Calculated properties

[r2SCAN meta-GGA] Sr2Rh5Sn4 (space group Fmmm): states at the Fermi level per eV per atom of its element (Sr 4d) = 0.26, states at the Fermi level per eV per atom of its element (Rh 4d) = 0.48, states at the Fermi level per eV per atom of its element (Sn 5s) = 0.051, states at the Fermi level per eV per atom of its element (Sn 5p) = 0.37
[r2SCAN meta-GGA] V12CuAl3 (space group Pmmm): states at the Fermi level per eV per atom of its element (V 3d) = 1.29, states at the Fermi level per eV per atom of its element (Cu 3d) = 0.22, states at the Fermi level per eV per atom of its element (Al 3p) = 0.25